a near-interfacial C_i defect in the SiO₂-on-4H-SiC(11̄00) structure (1.0 Å into the amorphous SiO2 from interface 2, bonded to 1 C + 3 Si at charge +2, bonded to 1 C + 2 Si at charge -2) was studied in HISS (remark: one site in one model; includes a wider rearrangement of the stack; the defect moves or rebonds away from this site; not converged with the cell's size; its depth differs with its charge; the same calculation in HSE06 missed its lab check), where its ε(+2/0) − E_VBM, 4H-SiC equals 0.49 eV.